PtN2O2 (R-3m); BEEF-vdW; volume: 15.1 Å3/atom
Cu3AuAg8 (C2/m); r2SCAN+D3(BJ)+SOC; volume: 15.5 Å3/atom
BaCu2GeSe4 (I222), +1.5% biaxial strain in the (001) plane; HSE06; volume: 26.8 Å3/atom
gallium germanium telluride (GaGeTe) (C2/m); LDA; volume: 26.6 Å3/atom
Pd2Te (P6_3/mmc); SOGGA; volume: 18.7 Å3/atom
Ca3Mn2O5 (Immm); r²SCAN; volume: 12.4 Å3/atom
AgBSe2 (Cc); HSE06; volume: 24.5 Å3/atom
Mg2CoCu3 (R-3m); r2SCAN+rVV10; volume: 13.5 Å3/atom